DFT results

Bi2O2Te [I4/mmm], (112) surface
functional: DFT (r2SCAN)
ionisation energy: 4.7 eV

Ba2CuF6 [Cmce], (311) surface
functional: r²SCAN+U+rVV10
ionisation energy: 6.9 eV

CdBeS2 (010) [Pna21, no. 33]
functional: DFT (r2SCAN)
ionisation energy: 6.5 eV

Y2CuO4 (311) [Cmce, no. 64]
functional: DFT (r2SCAN)
ionisation energy: 5.4 eV

KBaVO4 (101) [Pnma, no. 62]
functional: r²SCAN+rVV10
ionisation energy: 5.4 eV